First-principles data

amorphous InGaZnO4 of low density (4.75 g/cm³), Ga atom (neighbours O at 1.85, 1.88 and 1.90 Å; H at 1.53 Å; nearest metal Ga at 2.97 Å; 1.53 Å from the defect) at interstitial H (charge -1; as H on metal; nearest metals Ga at 1.5 Å, In at 3.0 Å, Ga at 3.2 Å, Ga at 3.4 Å and Ga at 3.5 Å) | HSE06 ΔSCF on r2SCAN geometries (remark: not checked against measurements; a learned potential made the glass; usually not the lowest form at this charge; without the cell's charged background, about 0.2 eV higher per unit of positive charge) | ΔEB(Ga 2p) with respect to the pristine-film Ga average -0.41 eV